Calculated properties

At the GGA-PBEsol level, CaZr2Pt3 (P4/mmm) shows an E_form of -0.95 eV atom⁻¹.
At the MACE-MPA-0 (machine-learned potential) level, Co4Pt6Ni2CuAu3 (P1) shows an E_form of 0.00 eV atom⁻¹.